Computed values

crystal & symmetry & case & method & result \\
\hline
TiSSe & P3m1 & ultrathin sheet, 1-layer & PBE+D3(BJ) & mean nearest-neighbour (NN) spacing 2.454 Å; thickness between the outermost atoms 2.994 Å; unit-cell parameter a 3.425 Å \\
rock-salt lutetium monoselenide(110) & - & film 7.8 angstroms in thickness & PBE & electron work function 3.1 eV \\
GeCr$_{2}$SiTe$_{6}$ & R3 & ultrathin sheet, 2 layers thick & PBE+D3(BJ) & calculated band gap 0.3 eV \\
Nb$_{3}$CN$_{2}$(010) & Amm2 & film 9.1 angstroms in thickness & r2SCAN & density of electronic states g(E) within roughly 0.2 eV on either side of the Fermi level 0.542 states/eV per atom \\